Simulation summary

With r2SCAN on HSE06 geometries, we obtain for an Au_Ge center in germanium (at the measured lattice, charge 0, spin 1/2, about Cs symmetry, nucleus: Ge with 4 Ge at 2.43 to 2.46 Å, 4.73 Å from the atom with the most spin, mean of 2 alike) (remark: sensitive to the k-mesh; rough, as it's sensitive to the k-mesh; the isotropic part lacks core polarization) a ⁷³Ge isotropic HF parameter a of -6.57 MHz and a ⁷³Ge anisotropic hf coupling A_aniso (A∥ = A_iso + 2A_aniso) of -1.14 MHz.